Simulation summary

When SiH3SiH2SiH2* → SiH3SiH2* + SiH2* on the Si-terminated TiSi(210) surface (b < c < a) is calculated with harmonic transition-state theory on r2SCAN+rVV10//rev-vdW-DF2 (remark: the same calculation in rev-vdW-DF2 missed its lab check on barriers), the log10 of the reverse rate constant in s⁻¹ at 300 °C, per site at unit coverages is 4.2.
We ran DFT-PBEsol on perovskite SrTiO3 with 2 Er substituting for Ti and 1 O vacancy per 4 formula units (lowest arrangement found, stress-free, space group Pm, pseudocubic axes a ≤ b ≤ c, single domain at 0 K and fixed strain) (remark: the same calculation in r2SCAN+rVV10 missed its lab check; omits the quantum motion that keeps real SrTiO3 non-polar) and found that its large-signal permittivity along a over ±1 MV/cm is 26.0, its induced dipole moment per unit volume along a at 1 MV/cm is 2.21 μC cm⁻² and its energy-storage density W at E = 1 MV/cm (E ∥ a) is 1.11 J/cm³.
When cyclo[CCCH2CH2CHCHCHCH2]* → cyclo[CCCH2CH2CCHCHCH2]* + H* on Rh(211) is calculated with optB88-vdW//rev-vdW-DF2 (remark: the same calculation in rev-vdW-DF2 missed its lab check), the transition-state energy relative to the adsorbed reactant is 0.99 eV.
We ran DFT-PBEsol on the solute Ag on the (0001) surface of Ru [P63/mmc] (unreconstructed, with the A step (close-packed, with a square microfacet), on the vicinal (01-19) surface with terraces 10.5 Å wide on average, between A and B steps in turn, one Ag per 8.1 Å of step, with Ag in place of a step-edge Ru atom) and found that its vertical position with respect to the bulk-terminated step edge (positive upward) is 0.18 angstrom, its in-plane offset Δx from the unrelaxed step edge in the step-down direction is 0.05 angstrom and its minimum Ag-Ru distance is 2.78 angstrom.
We ran LAK on r2SCAN geometries on an O atom (neighbours Ga at 1.94 Å (which has 6 O), Zn at 1.99 Å (5 O), In at 2.05 Å (3 O), Zn at 2.33 Å (5 O); 3.69 Å from the defect) at an O vacancy (charge +1; the missing O was bonded to 1 In, 2 Ga and 1 Zn; nearest metals In at 1.8 Å, Ga at 2.1 Å, Zn at 2.1 Å, Ga at 2.2 Å and In at 3.8 Å) in a-InGaZnO (In:Ga:Zn = 3:1:2) (remark: a learned potential made the glass; it may ionize in a larger cell; this form is never the stable one in HSE06) and found that its integrated s spin density within the atom's PAW sphere is 0.003 electrons and its on-site p spin magnetisation within the PAW radius is 0.038 electrons.
When Al(C2H5)2Cp adsorbed on Al-terminated Al3Ta(110) is calculated with rev-vdW-DF2 (remark: some starts fell apart, so it may be short-lived), the nearest-neighbor distance from adsorbate Al to surface Al is 2.79 angstrom, the smallest bond length between C of the adsorbate and Al of the surface is 2.53 angstrom, the longest aluminum-carbon bond length in the adsorbate is 2.15 angstrom and the longest C-C bond length in the adsorbate is 1.54 angstrom.
We ran PBEsol + dilute-defect thermodynamics on V(Ru) in ruthenium aluminide (RuAl) [Pm-3m] (remark: not checked against measurements) and found that its effective energy of formation of the defect at low temperature, stoichiometric crystal is 1.57 eV.
We ran r2SCAN+rVV10 on the band of the In-F stretch of F bonded to two In (4 modes per cell) on fluorinated bixbyite In2O3(111), with 10.1 F per nm² (1.8 nm² cell) (remark: one of several forms of this termination) and found that its ⟨d⟩ of the stretching bonds is 2.088 angstrom.
We ran PBE0-D3(BJ)//ωB97X-D3(BJ) on gaseous La(iPr-fmd) (name: (N,N'-diisopropylformamidinato)lanthanum) (remark: a ground state's spin is unsure) and found that its singlet–triplet electronic energy gap (ET − ES) is 0.03 eV.
We ran rev-vdW-DF2 on atomic P adlayer on Co(0001) (0.85 nm² cell) and found that its work function at a coverage of 1.2 per nm² is 5.24 eV, its mean Bader partial charge summed over each adsorbate, at 1.2 adsorbates per square nanometer is -0.19 e, its work function at a coverage of 4.7 per nm² is 5.34 eV, its mean Bader partial charge summed over each adsorbate, at 4.7 adsorbates per square nanometer is -0.17 e, its work function at a coverage of 7.1 per nm² is 5.42 eV and its mean Bader partial charge summed over each adsorbate, at 7.1 adsorbates per square nanometer is -0.10 e.
We ran ωB97M-V/SMD//B3LYP-D4 on the intermediate in the aqueous oxidation of the Si-Si bond of Si(OH)-Si across the dimer of a nine-atom cage cut from Si(100) and capped with H (a cluster model of silicon) by H2O2 (3 further explicit waters, etchant at 1 mol/L, multistep oxidation; at this point: adduct) and found that its Si-Si WBO (bond to leaving group) is 0.88, its IAO charge on the central Si atom is 0.71 e and its IAO partial charge of the leaving silicon atom is -0.02 e.
We ran rev-vdW-DF2 on an adlayer of CHC on Mo(321) (1.11 nm² cell) (remark: the surface itself rearranges; a forced packing, past saturation) and found that its average formation energy per adsorbed species at 12.6 per square nanometre, relative to CH4 and H2 in the gas phase is 2.81 eV.
We ran LAK on CaNiIn4 [Cmcm] (r2SCAN structure, axes a < c < b) and found that its specific Sharvin conductance, (001) plane is 0.442 ×10¹⁵ S/m², its specific Sharvin conductance, (100) plane is 0.544 ×10¹⁵ S/m², its specific Sharvin conductance, (010) plane is 0.355 ×10¹⁵ S/m², its specific Sharvin conductance, (110) plane is 0.537 ×10¹⁵ S/m², its specific Sharvin conductance, (101) plane is 0.524 ×10¹⁵ S/m² and its specific Sharvin conductance, (011) plane is 0.446 ×10¹⁵ S/m².
We ran a collision-limit estimate on PBE0-D3(BJ) on the gas-phase reaction SnH3(SiH3) → SnH3 + SiH3 (remark: not checked against measurements) and found that its log10 k∞ (s⁻¹), upper bound, 200 °C is -12.3, its log10 k∞ (s⁻¹), upper bound, 300 °C is -7.1 and its log10 k∞ (s⁻¹), upper bound, 400 °C is -3.4.
When Ga on Y's site in YAG (Y3Al5O12) [Ia-3d] (with the pure elements as reservoirs) is calculated with hybrid DFT (HSE06) (remark: a hybrid suits this metal reservoir poorly; not checked against measurements), the defect formation energy at mid-gap is 6.47 eV, the thermodynamically stable charge state at EF = E_VBM + Eg/2 is 0.00 e, the ΔEf(q = +3) with the Fermi energy at the VBM is 5.04 eV, the ΔEf(q = +2) with the Fermi energy at the VBM is 5.09 eV, the ΔEf(q = +1) with the Fermi energy at the VBM is 5.65 eV and the ΔEf(q = 0) with the Fermi energy at the VBM is 6.47 eV.
When a layer of atomic N on the Si-terminated tetragonal MoSi2(112) surface (4.8 N atoms/nm²) is calculated with r2SCAN+rVV10 on rescaled rev-vdW-DF2 geometries (remark: the same calculation in rev-vdW-DF2 missed its lab check on pure metals), the mean adsorption energy per N atom (N taken from gaseous NH3 minus 3/2 H2, negative if exothermic) is 0.07 eV.
When layered hexagonal (held flat) AlN with Zn on 4.17% of the cation sites and Zr on 4.17% of the cation sites (stress-free, one quasi-random Al44Zn2Zr2N48 cell) is calculated with r2SCAN+rVV10 (remark: not checked against measurements), the energy relative to the wurtzite phase is 205.0 meV per formula unit.
We ran RPBE on rescaled r2SCAN geometries on O at a vacancy trap on the N sublattice of titanium nitride (TiN) [Fm-3m] (remark: not checked against measurements) and found that its log10 of the vacancy-to-host-atom ratio at which half of the oxygen is trapped at 100 °C is -83.3, its log10 of the vacancy-to-host-atom ratio at which half of the oxygen is trapped at 400 °C is -46.5 and its log10 of the vacancy-to-host-atom ratio at which half of the oxygen is trapped at 800 °C is -29.4.
When the reaction TeHCl(g) → TeH(g) + Cl(g) is calculated with r2SCAN-D4//ωB97X-D3(BJ) (remark: not checked against measurements), the bond dissociation energy at 0 K is 2.49 eV.
We ran DFT (r2SCAN) on the Si vacancy defect on the CsCl-type RuSi(110) surface terminated by both Ru and Si atoms (ideal cut) (remark: not checked against measurements) and found that its attempt frequency ν0 (Vineyard) across [001] is 9.0 THz and its TS imaginary frequency, magnitude, across [001] is 3.7 THz.
When substitutional Te on the Al site at the (111) intrinsic stacking fault in aluminum (Al) [Fm-3m] (relative to its site in the bulk) is calculated with r2SCAN (VASP) (remark: not checked against measurements), the site energy at 1.2 Å from the fault center (hexagonal stacking) is -0.162 eV, the site energy ΔE in a cubic (ABC) stacking environment, 3.5 Å from the central plane of the planar defect is -0.033 eV, the site energy ΔE in a cubic (ABC) stacking environment, 5.8 Å from the central plane of the planar defect is -0.023 eV and the site energy ΔE in a cubic (ABC) stacking environment, 10.4 Å from the central plane of the planar defect is 0.013 eV.
When the technetium–lead neutral-atom pair in isolation (lowest electronic state found, relative to the separate atoms) is calculated with scalar-relativistic ωB97M-V (remark: not checked against measurements; lacks spin-orbit coupling, which matters here), the interaction energy at a separation of 1.1 Å is 191.8 eV, the interaction energy at a separation of 1.2 Å is 126.8 eV, the interaction energy at a separation of 1.3 Å is 84.38 eV, the interaction energy at a separation of 1.4 Å is 56.25 eV, the interaction energy at a separation of 1.5 Å is 37.47 eV and the interaction energy at a separation of 1.6 Å is 24.69 eV.
When HfO2:Ce (Pca2₁, Ce on 12.5% of cation sites) ((111) film at +2% biaxial strain, one quasi-random Hf28Ce4O64 cell) is calculated with DFT (r2SCAN) (remark: not checked against measurements), the average clamped static dielectric constant is 27.4, the out-of-plane static relative permittivity of the film, strain-clamped is 25.1, the tr(ε∞)/3 is 4.99, the static dielectric constant along the long a axis at fixed strain is 22.6, the static dielectric tensor component ε22 at constant strain is 29.5 and the κ along the polar axis c (static, fixed strain) is 30.0.
We ran CCSD(T)//PBE0-D3(BJ) on the gas-phase reaction Ti(MeCp)Br3 → Ti(MeCp)Br2 + Br and found that its BDE at 298 K is 300.0 kJ mol⁻¹.